Calculated properties

LaZn2Ga in Amm2, no. 38
functional: DFT-r2SCAN
reflectance trough wavelength: 690 nm
dip reflectivity R_dip: 60 %

In3SbTe2 in P-3m1, no. 164
functional: r2SCAN+rVV10
reflectance trough wavelength: 410 nm
dip reflectivity R_dip: 55 %

BaPtAsO6 in P312, no. 149
functional: DFT-r2SCAN
reflectance trough wavelength: 520 nm
dip reflectivity R_dip: 11 %

In4Se3S2 in C2/m, no. 12
functional: r2SCAN+rVV10
reflectance trough wavelength: 680 nm
dip reflectivity R_dip: 12 %

La2Zn4GaSi3 in P-4m2, no. 115
functional: DFT-r2SCAN
reflectance trough wavelength: 400 nm
dip reflectivity R_dip: 55 %

ZrTiSe4 in P2/m, no. 10
functional: r2SCAN+rVV10
reflectance trough wavelength: 430 nm
dip reflectivity R_dip: 25 %

Sc4Ni2RuGa in R-3m, no. 166
functional: DFT-r2SCAN
reflectance trough wavelength: 640 nm
dip reflectivity R_dip: 38 %

Sc3Ru2Pd in P4/mmm, no. 123
functional: DFT-r2SCAN
reflectance trough wavelength: 510 nm
dip reflectivity R_dip: 40 %